Mn₂OF₃ (space group Imma); r²SCAN+U; ∂E_g/∂p: -14.3 meV/GPa; calculated slope of E_g versus the natural logarithm of volume: 1.79 eV; calculated slope of the minimum direct gap vs. ln(V/V_0): 2.00 eV; slope of ln(magnetic moment) vs. ln(volume): 0.07; incompressibility K: 125 GPa
LaBiV2O8 (space group I-4m2); DFT-r2SCAN; ∂E_g/∂p: -22.4 meV/GPa; calculated slope of E_g versus the natural logarithm of volume: 2.57 eV; calculated slope of the minimum direct gap vs. ln(V/V_0): -1.06 eV; incompressibility K: 115 GPa